DFT results

Task: estimate the DFT-PBEsol result for Ga5 Ir1 Ti3 in P-62m, hexagonal.
Answer: volume 15 Å³/atom

Q: What does DD-RSH-CAM+SOC give for In2GaAlSe4 in C2?
A: The calculated band gap is 1.9 eV.

Task: estimate the DFT-PBEsol result for double perovskite strontium aluminum tantalate.
Answer: volume 12 Å³/atom

Q: What does MS2 give for ordered Hg0.75Zn0.25Se in Amm2, orthorhombic (at 2 GPa)?
A: The volume is 27 Å³/atom.